Calculations on Na2MnGeF6 (No. 146) with r²SCAN+U yield a site moments (Mn) of 4.26 μB.
Calculations on NiPd2Cu (No. 166) with DFT (r2SCAN) yield a site moments (Ni) of 1.07 μB and a site moments (Pd) of 0.17 μB.